Calculated properties

[r2SCAN meta-GGA] orthorhombic Ga4PtRhSr2 (Amm2, #38): stiffness coefficient c44 = 20.5 GPa, stiffness coefficient c55 = 27.0 GPa, stiffness coefficient c66 = 52.5 GPa
[r2SCAN meta-GGA] MgRhSb (F-43m): stiffness coefficient c11 = 155 GPa, stiffness coefficient c12 = 83.4 GPa, stiffness coefficient c44 = 38.8 GPa
[r2SCAN meta-GGA] tetragonal Ga2Ir2Sc (P4/mbm, #127): stiffness coefficient c11 = 231 GPa, stiffness coefficient c12 = 221 GPa, stiffness coefficient c13 = 105 GPa, stiffness coefficient c33 = 395 GPa, stiffness coefficient c44 = 72.5 GPa, stiffness coefficient c66 = 39.9 GPa
[r2SCAN meta-GGA] orthorhombic Ga4Ni5Ca2 (Fmmm, #69): stiffness coefficient c44 = 42.0 GPa, stiffness coefficient c55 = 75.6 GPa, stiffness coefficient c66 = 37.4 GPa
[r²SCAN+rVV10] hexagonal GeSb2Te4 (R-3m, #166): stiffness coefficient c11 = 85.1 GPa, stiffness coefficient c12 = 18.1 GPa, stiffness coefficient c13 = 19.2 GPa, stiffness coefficient c33 = 38.3 GPa, stiffness coefficient c44 = 25.5 GPa, stiffness coefficient c14 = 12.2 GPa
[r2SCAN meta-GGA] orthorhombic Rh3BaSi2 (Imma, #74): stiffness coefficient c44 = 84.4 GPa, stiffness coefficient c55 = 73.3 GPa, stiffness coefficient c66 = 63.9 GPa
[r²SCAN+rVV10] monoclinic C8H4N8 (P2_1, #4): stiffness coefficient c46 = -3.2 GPa
[r2SCAN meta-GGA] orthorhombic IrCo (Pmmn, #59): stiffness coefficient c11 = 516 GPa, stiffness coefficient c12 = 153 GPa, stiffness coefficient c13 = 186 GPa, stiffness coefficient c22 = 517 GPa, stiffness coefficient c23 = 177 GPa, stiffness coefficient c33 = 443 GPa
[r2SCAN meta-GGA] rhombohedral Am6UO12 (R-3, #148): stiffness coefficient c15 = 1.2 GPa
[r²SCAN+rVV10] BaCuCrTe3 (P21/m): stiffness coefficient c44 = 26.8 GPa, stiffness coefficient c55 = 18.2 GPa, stiffness coefficient c66 = 38.9 GPa, stiffness coefficient c15 = -5.3 GPa, stiffness coefficient c25 = -2.5 GPa, stiffness coefficient c35 = 8.2 GPa
[r2SCAN meta-GGA] tetragonal BaCu4TiO17P4 (P42_12, #90): stiffness coefficient c11 = 178 GPa, stiffness coefficient c12 = 21.5 GPa, stiffness coefficient c13 = 52.0 GPa, stiffness coefficient c33 = 114 GPa, stiffness coefficient c44 = 25.2 GPa, stiffness coefficient c66 = 50.5 GPa
[r2SCAN meta-GGA] orthorhombic In5Ru6Ta (Cmmm, #65): stiffness coefficient c11 = 332 GPa, stiffness coefficient c12 = 116 GPa, stiffness coefficient c13 = 146 GPa, stiffness coefficient c22 = 328 GPa, stiffness coefficient c23 = 141 GPa, stiffness coefficient c33 = 295 GPa
[r²SCAN+rVV10] triclinic C8H10N2OS (P-1, #2): stiffness coefficient c24 = -2.0 GPa, stiffness coefficient c25 = 3.6 GPa, stiffness coefficient c26 = 0.0 GPa, stiffness coefficient c34 = -4.4 GPa, stiffness coefficient c35 = 6.9 GPa, stiffness coefficient c36 = -3.8 GPa
[r2SCAN meta-GGA] monoclinic ordered Mg0.5Zn2.5Au2 (C2/m, #12): stiffness coefficient c46 = -0.9 GPa
[r²SCAN+U] monoclinic V4CrFe3O16 (C2, #5): stiffness coefficient c11 = 229 GPa, stiffness coefficient c12 = 120 GPa, stiffness coefficient c13 = 110 GPa, stiffness coefficient c22 = 209 GPa, stiffness coefficient c23 = 104 GPa, stiffness coefficient c33 = 269 GPa
[r2SCAN meta-GGA] orthorhombic TaY3B7 (Cmcm, #63): stiffness coefficient c44 = 165 GPa, stiffness coefficient c55 = 162 GPa, stiffness coefficient c66 = 128 GPa
[r2SCAN meta-GGA] trigonal Zn8ZrSc3 (P3m1, #156): stiffness coefficient c11 = 181 GPa, stiffness coefficient c12 = 54.3 GPa, stiffness coefficient c13 = 53.2 GPa, stiffness coefficient c33 = 175 GPa, stiffness coefficient c44 = 60.7 GPa, stiffness coefficient c14 = -1.8 GPa
[r2SCAN meta-GGA] cubic AlMn4CuSe8 (F-43m, #216): stiffness coefficient c11 = 87.0 GPa, stiffness coefficient c12 = 62.9 GPa, stiffness coefficient c44 = 34.1 GPa
[r2SCAN meta-GGA] tetragonal AlCu2BiS4 (I-42m, #121): stiffness coefficient c11 = 95.9 GPa, stiffness coefficient c12 = 73.2 GPa, stiffness coefficient c13 = 61.0 GPa, stiffness coefficient c33 = 82.3 GPa, stiffness coefficient c44 = 9.2 GPa, stiffness coefficient c66 = 3.1 GPa
[r2SCAN meta-GGA] orthorhombic ZnNiSc3 (Cmcm, #63): stiffness coefficient c44 = 48.5 GPa, stiffness coefficient c55 = 38.9 GPa, stiffness coefficient c66 = 45.9 GPa
[r2SCAN meta-GGA] monoclinic Zr2MgSc8 (C2/m, #12): stiffness coefficient c11 = 101 GPa, stiffness coefficient c12 = 50.6 GPa, stiffness coefficient c13 = 21.4 GPa, stiffness coefficient c22 = 71.0 GPa, stiffness coefficient c23 = 48.5 GPa, stiffness coefficient c33 = 103 GPa
[r2SCAN meta-GGA] cubic Co5LiS8 (F-43m, #216): stiffness coefficient c11 = 150 GPa, stiffness coefficient c12 = 72.0 GPa, stiffness coefficient c44 = 41.3 GPa
[r2SCAN meta-GGA] rhombohedral Al3MnTa2 (R-3m, #166): stiffness coefficient c11 = 323 GPa, stiffness coefficient c12 = 77.1 GPa, stiffness coefficient c13 = 80.8 GPa, stiffness coefficient c33 = 327 GPa, stiffness coefficient c44 = 129 GPa, stiffness coefficient c14 = 1.2 GPa
[r2SCAN meta-GGA] LaRh3B2 (P6/mmm): stiffness coefficient c11 = 376 GPa, stiffness coefficient c12 = 107 GPa, stiffness coefficient c13 = 170 GPa, stiffness coefficient c33 = 257 GPa, stiffness coefficient c44 = 94.7 GPa
[r2SCAN meta-GGA] monoclinic RuRhS4 (P2_1/c, #14): stiffness coefficient c44 = 74.5 GPa, stiffness coefficient c55 = 70.6 GPa, stiffness coefficient c66 = 67.4 GPa, stiffness coefficient c15 = 9.5 GPa, stiffness coefficient c25 = 2.7 GPa, stiffness coefficient c35 = -22.9 GPa
[r2SCAN meta-GGA] tetragonal RhBa3O5 (P4/mbm, #127): stiffness coefficient c11 = 110 GPa, stiffness coefficient c12 = 48.1 GPa, stiffness coefficient c13 = 60.9 GPa, stiffness coefficient c33 = 146 GPa, stiffness coefficient c44 = 17.8 GPa, stiffness coefficient c66 = 42.5 GPa
[r²SCAN+rVV10] C12H10F3N3O (P-1): stiffness coefficient c44 = 8.1 GPa, stiffness coefficient c55 = 3.4 GPa, stiffness coefficient c66 = 5.0 GPa, stiffness coefficient c14 = -0.2 GPa, stiffness coefficient c15 = -1.8 GPa, stiffness coefficient c16 = -0.4 GPa
[r²SCAN+rVV10] tetragonal ZrCs2IBr5 (I4mm, #107): stiffness coefficient c11 = 26.4 GPa, stiffness coefficient c12 = 6.0 GPa, stiffness coefficient c13 = 11.3 GPa, stiffness coefficient c33 = 21.6 GPa, stiffness coefficient c44 = 10.6 GPa, stiffness coefficient c66 = 5.8 GPa
[r²SCAN+U] triclinic MnSb3P6O24 (P1, #1): stiffness coefficient c24 = -9.8 GPa, stiffness coefficient c25 = -7.0 GPa, stiffness coefficient c26 = -7.2 GPa, stiffness coefficient c34 = 4.3 GPa, stiffness coefficient c35 = -1.9 GPa, stiffness coefficient c36 = -0.2 GPa
[r²SCAN+rVV10] triclinic O2BiF6 (P-1, #2): stiffness coefficient c44 = 11.5 GPa, stiffness coefficient c55 = 10.4 GPa, stiffness coefficient c66 = 10.9 GPa, stiffness coefficient c14 = -3.3 GPa, stiffness coefficient c15 = -1.5 GPa, stiffness coefficient c16 = 4.0 GPa
[r2SCAN meta-GGA] monoclinic HfCu2S3 (C2/m, #12): stiffness coefficient c11 = 133 GPa, stiffness coefficient c12 = 45.5 GPa, stiffness coefficient c13 = 42.0 GPa, stiffness coefficient c22 = 133 GPa, stiffness coefficient c23 = 35.2 GPa, stiffness coefficient c33 = 69.4 GPa
[r2SCAN meta-GGA] Sc4OsCl4 (C2/c): stiffness coefficient c44 = 26.2 GPa, stiffness coefficient c55 = 30.0 GPa, stiffness coefficient c66 = 43.8 GPa, stiffness coefficient c15 = -6.1 GPa, stiffness coefficient c25 = 2.1 GPa, stiffness coefficient c35 = -2.7 GPa